When the reaction PH2C(CH3)3(g) → PHC(CH3)3* + H* (dissociative adsorption) at facing atoms of two dimer rows (bare Si and bare Si) on clean Si(001)-2×1 (2.36 nm² cell) is calculated with r²SCAN+rVV10, the d(P–Si) at the TS (bond formed) is 2.30 Å, the d(H–Si) at the TS (bond formed) is 1.74 Å, the transition-state interatomic distance of the P–H bond broken in the reaction is 1.86 Å and the lower bound on the imaginary frequency of the transition state is 816 cm^-1.